Computed values

interstitial H near the interface of nitrided SiO2 on 4H-SiC(11-20), 4.9 Å into the amorphous SiO2 from interface 2, bonded to 1 O at charge +1, bonded to 1 Si at charge -1 by HISS (remark: one site in one model; a metastable level in HSE06; the same calculation in HSE06 missed its lab check) => E_t − E_v (+1/0), 4H-SiC 2.94 eV